Computed values

Task: estimate the r2SCAN+rVV10//rev-vdW-DF2 result for the reaction MoOF4(g) + 3 HCOOH(g) → Mo(s) + 3 CO2(g) + H2O(g) + 4 HF(g) (remark: this method missed its lab check, putting depositions too far uphill).
Answer: electronic energy of reaction 1.46 eV, reaction free energy at 200 °C with each gas at 1 bar -1.10 eV, reaction free energy at 300 °C with each gas at 1 bar -1.60 eV and reaction free energy at 400 °C with each gas at 1 bar -2.10 eV

Q: What does RPBE//rev-vdW-DF2 give for the reaction Rh(EtCp)(CO)2(g) + 41/2 O3(g) → Rh(s) + 9 CO2(g) + 41/2 O2(g) + 9/2 H2O(g) (remark: this method missed its lab check, putting depositions too far uphill)?
A: The electronic energy of reaction is -72.64 eV, the reaction free energy at 200 °C with each gas at 1 bar is -80.68 eV, the reaction free energy at 300 °C with each gas at 1 bar is -82.43 eV and the reaction free energy at 400 °C with each gas at 1 bar is -84.14 eV.

Q: What does r2SCAN+rVV10//rev-vdW-DF2 give for the reaction IrCl(CO)3(g) + 1/2 [AlI3]2(g) → Ir(s) + AlClI2(g) + 3 CO(g) + 1/2 I2(g) (remark: this method missed its lab check, putting depositions too far uphill)?
A: The electronic energy of reaction is 2.55 eV, the reaction free energy at 200 °C with each gas at 1 bar is 0.34 eV, the reaction free energy at 300 °C with each gas at 1 bar is -0.08 eV and the reaction free energy at 400 °C with each gas at 1 bar is -0.49 eV.

Q: What does rev-vdW-DF2 give for the reaction Ru(EtCp)2(g) + 28 H2O(g) → Ru(s) + 14 CO2(g) + 37 H2(g) (remark: this method missed its lab check, putting depositions too far uphill)?
A: The electronic energy of reaction is 13.64 eV, the reaction free energy at 200 °C with each gas at 1 bar is -4.14 eV, the reaction free energy at 300 °C with each gas at 1 bar is -6.48 eV and the reaction free energy at 400 °C with each gas at 1 bar is -8.92 eV.